Calculated properties

Crystal; Case; Functional; Remark; Result
reaction NbH3Cp2* → NbH3(Cp)* + (Cp)* on Si-terminated NbSi2(10-12); -; r²SCAN+rVV10//rev-vdW-DF2; the same calculation in rev-vdW-DF2 missed its lab check; "barrier height from the adsorbed reactant to the transition state 0.46 eV; ETS − E(gas-phase reactant) -1.19 eV"
dissociation of adsorbed AlH2Br into adsorbed AlH2 and an adsorbed Br atom on Al-terminated γ-TiAl(110); -; RPBE//rev-vdW-DF2; a bond is so stretched that an adsorbate may be little more than its pieces; barrier height from the adsorbed reactant to the transition state 0.45 eV
reaction Ni(CH3C(CH2)CH3)(tmeda)Cl* → Ni(tmeda)Cl* + CH3C(CH2)CH3* on Al/Ni-terminated NiAl(110); tmeda: tetramethylethylenediamine; optB88-vdW//rev-vdW-DF2; "the same calculation in rev-vdW-DF2 missed its lab check; further bonds break past the saddle"; barrier height from the adsorbed reactant to the transition state 0.63 eV
H-H bond scission in adsorbed H2 to give 2 H* on Rh(111) precovered by 4.0 Cl nm⁻²; 1.01 nm² cell; r²SCAN+rVV10//rev-vdW-DF2; "the same calculation in rev-vdW-DF2 missed its lab check on clean surfaces' barriers; the slab's lower magnetic state isn't used"; "barrier height from the adsorbed reactant to the transition state 0.04 eV; activation energy of the reverse reaction from the separately adsorbed products 0.41 eV; ETS − E(gas-phase reactant) -0.47 eV; transition-state destabilisation relative to the clean surface, both energies referenced to the gas (positive = less stable) 0.17 eV"